Computed values

Within r2SCAN+rVV10, the AgAlO2(10-10)/InP(110) interface is found to have a work of separation of 0.759 J/m², a shortest distance across of 2.21 Å and an interface dipole of -0.325 eV. Within r2SCAN+rVV10, the ZnO(10-10)/AlN(10-10) interface is found to have a work of separation of 4.36 J/m², a shortest distance across of 1.82 Å and an interface dipole of -0.0911 eV. the HfRu(100)/Ag2BaSnS4(001) interface, coincidence cell 3 was studied in r2SCAN+rVV10 (remark: this method failed a lab check: work of separation), where its work of separation equals 2.62 J/m². Within r2SCAN+rVV10, the Na(111)/Sc2C(0001) interface is found to have a work of separation of 0.998 J/m², a shortest distance across of 3.43 Å and a contact potential of -1.59 eV.